First-principles data

## an α-In2Se3-type monolayer of AlGaSeTe2 (Te-Al-Se-Ga-Te from the bottom), the polar form is the one with its fourfold metal below, in the reversed form with its fourfold metal above, on the polar form's lattice
LDA results
remark: not checked against measurements; the gap closes away from the polar form, so it's sensitive to the k-mesh; the polar form is unstable
energy relative to the polar form: -383.80 meV per 5-atom cell

## α-In$_2$Se$_3$-type Al$_2$SSe$_2$ QL, atomic order S-Al-Se-Al-Se (bottom first), AbCaB (6-fold/6-fold, centred middle anion) vs. polar phase with 4-fold metal at bottom, variable cell
r2SCAN+rVV10 results
remark: not checked against measurements
energy relative to the polar form: 167.61 meV per 5-atom cell

## α-In$_2$Se$_3$-type Ga$_2$SeTe$_2$ QL, atomic order Se-Ga-Te-Ga-Te (bottom first), the polar form is the one with its fourfold metal below, in a form with both metals fourfold, on its own relaxed lattice
PBEsol results
remark: not checked against measurements; rough, as the gap is nearly or fully closed; the gap closes away from the polar form, so it's sensitive to the k-mesh
energy relative to the polar form: -27.93 meV per 5-atom cell

## α-In$_2$Se$_3$-type Ga$_2$S$_3$ monolayer, at +2% biaxial strain, in a form with both metals fourfold, on the polar form's lattice
PBEsol results
remark: not checked against measurements
energy relative to the polar form: 94.22 meV per 5-atom cell

## an α-In2Se3-type monolayer of Ga2Se3, at +1% biaxial strain, in a form with both metals fourfold, on the polar form's lattice
PBEsol results
remark: not checked against measurements
energy relative to the polar form: 66.97 meV per 5-atom cell

## GaInSeTe$_2$ in a single α-In$_2$Se$_3$-type layer with bottom-up stacking Te, Ga, Se, In, Te, AbCaB (6-fold/6-fold, centred middle anion) vs. polar phase with 4-fold metal at bottom, variable cell
r²SCAN results
remark: not checked against measurements; the gap closes away from the polar form, so it's sensitive to the k-mesh
energy relative to the polar form: 736.95 meV per 5-atom cell

## an α-In2Se3-type monolayer of GaInSe2Te (Se-Ga-Te-In-Se from the bottom), the polar form is the one with its fourfold metal below, in a form that is polar, but stacked as AbBaC, on the polar form's lattice
LDA results
remark: not checked against measurements; rough, as the gap is nearly or fully closed; the gap closes away from the polar form, so it's sensitive to the k-mesh
energy relative to the polar form: 1.08 meV per 5-atom cell

## monolayer Al$_2$Se$_2$Te in the α-In$_2$Se$_3$ structure with atomic sequence Se–Al–Te–Al–Se from bottom to top, with sixfold metals and the middle anion centred (AbCaB), on the polar form's lattice
r2SCAN+rVV10 results
remark: not checked against measurements; the gap closes away from the polar form, so it's sensitive to the k-mesh
energy relative to the polar form: 92.94 meV per 5-atom cell